Formula & Space group & System & Functional & Remark & Surface energy per unit area [J/m^2] & expt. \\
\hline
O₂Si(110) & I-4 & 6.2 Å film & GGA-PBE & doubtful: it includes the strain energy of another functional's geometry & 1.69 & O2Si (phase not stated): mean surface energy 0.287 J/m² \\
LiNOSi(100) & Pca2₁ & 13.0 Å film & WC & doubtful: it includes the strain energy of another functional's geometry & 1.82 & - \\